## Hf₃Zr₃PtPd (space group R-3, No. 148), (2,2) superlattice
PET-OMat-S (machine-learned potential) results
isotropic shear modulus μ (Hill approximation): 28.94 GPa
Hill Young's modulus EH: 80.19 GPa
νH: 0.386
polycrystalline longitudinal sound velocity: 3.690 km/s
aggregate shear-wave velocity VS: 1.592 km/s
ΘD (elastic): 196.7 K